Simulation summary

## asymmetric Σ17 (1 5̄ 5)/(7̄ 1̄ 1) boundary between fluorite CoSi₂ grains misoriented by 61.9° with carbon in interstitial boundary sites, MLIP stability rank 14/107 (rank 1 most stable), solute coverage 0.99 atoms/nm²
r2SCAN results
remark: not checked against measurements
energy change on segregation from the most stable site in bulk CoSi₂ (negative for binding): 0.00 eV